{"compound": "Ga₅IrY", "space_group": "P4/mmm", "method": "PBEsol", "room-temperature resistivity [μΩ-cm]": 18.2}
{"compound": "AlAs₄GaIn₂", "space_group": "Pm", "method": "HISS", "ω_max(Γ) of the simulation cell [cm-1]": 363.3, "ΔE_mix vs. Amm2 In₃AlAs₄ and Amm2 Ga₃AlAs₄ [meV/atom]": 19.67}
{"compound": "NiSbZr₂", "space_group": "Amm2", "method": "r2SCAN", "volumetric mass density [g cm⁻³]": 7.614, "mean nearest-neighbour distance [Å]": 2.644, "lattice constant a [Å]": 3.885, "lattice constant b [Å]": 3.864, "c lattice constant [Å]": 10.54, "first-shell ⟨d⟩ at the Zr site [Å]": 2.873}
{"compound": "TaNbNi4Al6", "space_group": "I4/mmm", "method": "optPBE-vdW", "theoretical band-gap energy [eV]": 0.00}
{"compound": "As₂Bi₂HgIn", "space_group": "Pm", "method": "PET-OMat-S (machine-learned potential)", "incompressibility [GPa]": 29}
{"compound": "wurtzite BeO", "system": "+2.4% uniaxial strain along [1-100]", "method": "PBEsol", "strain energy per atom [meV/atom]": 4.458, "applied uniaxial stress (σ > 0 for tension) [GPa]": 9.134}
{"compound": "Cs2NaIrCl6", "space_group": "P-3m1", "method": "r2SCAN", "cell volume per atom [Å3/atom]": 29.8}
{"compound": "LuO2", "space_group": "Immm", "method": "SOGGA11-X", "theoretical band-gap energy [eV]": 7.32}
{"compound": "MoO₆TaV", "space_group": "P4₂nm", "method": "r2SCAN", "remark": "not the ground state", "magnetic moment [μB per atom]": 0.44}
{"compound": "Ca4Mg2SSe5", "space_group": "C2/m", "method": "WC", "remark": "doubtful: it includes the strain energy of another functional's geometry", "ΔE_mix vs. C2/m Mg₆SSe₅ and C2/m Ca₆SSe₅ [meV/atom]": 25.81}
{"compound": "Ba₂CoSn", "space_group": "R3m", "method": "HSE06", "cell volume per atom [Å3/atom]": 44.0}
{"compound": "CuNiTe", "space_group": "P4/nmm", "method": "r2SCAN", "cell volume per atom [Å3/atom]": 15.9}
{"compound": "CdSe₃Sr₂", "space_group": "Immm", "method": "r2SCAN", "remark": "without LO-TO splitting", "highest-frequency Γ mode without LO–TO splitting [cm-1]": 167}
{"compound": "ScTiRh4Ge4", "space_group": "Cmmm", "method": "HSE06", "heat of formation [eV/atom]": -0.77}
{"compound": "Hf3TaC4", "space_group": "I4/mmm", "method": "PET-OMat-S (machine-learned potential)", "frequency of the lowest Γ-point optical mode (negative values denote imaginary frequencies) [cm-1]": 144.1}
{"compound": "AgGa3As2Se2", "space_group": "P-4m2", "system": "+1.2% biaxial strain in the (110) plane", "method": "PET-MAD-S 1.6+D3(BJ) (machine-learned potential)", "frequency of the lowest Γ-point optical mode (negative values denote imaginary frequencies) [cm-1]": 34.11}
{"compound": "ZrGe", "space_group": "Cmcm", "method": "LDA", "frequency of the lowest Γ-point optical mode (negative values denote imaginary frequencies) [cm-1]": 103.6}
{"compound": "HfMoS₂Te₂", "space_group": "P3m1", "method": "TM", "theoretical band-gap energy [eV]": 0.00}
{"compound": "As₄CsKMg₄Rb₂", "space_group": "I4mm", "method": "r2SCAN", "volumetric mass density [g cm⁻³]": 3.534, "mean nearest-neighbour distance [Å]": 2.995, "lattice constant a [Å]": 6.506, "c lattice constant [Å]": 16.42, "⟨d⟩ from the As site to its 4 NNs [Å]": 2.722}
{"compound": "Zn4SSe3", "space_group": "P3m1", "system": "at 6 GPa", "method": "HSE06", "theoretical band-gap energy [eV]": 2.77}
{"compound": "AlBaMg", "space_group": "I4/mmm", "system": "-2% uniaxial strain along [110]", "method": "PET-OMAD-S (machine-learned potential)", "frequency of the lowest Γ-point optical mode (negative values denote imaginary frequencies) [cm-1]": 63.03}
{"compound": "SrAg2S2", "space_group": "I41/amd", "system": "+1% uniaxial strain along [110]", "method": "r2SCAN", "remark": "without LO-TO splitting", "highest-frequency Γ mode without LO–TO splitting [cm-1]": 339}
{"compound": "GaGeHf", "space_group": "Imma", "method": "r2SCAN", "volumetric mass density [g cm⁻³]": 10.09, "mean nearest-neighbour distance [Å]": 2.658, "lattice constant a [Å]": 4.918, "lattice constant b [Å]": 6.010, "c lattice constant [Å]": 7.147, "⟨d⟩ from the Ge site to its 6 NNs [Å]": 2.757}
{"compound": "LaO₆Sc₃", "space_group": "R3", "method": "SG4", "remark": "doubtful", "directional harmonic mean hole mass ⟨1/mh*⟩⁻¹ [mₑ]": 2.218}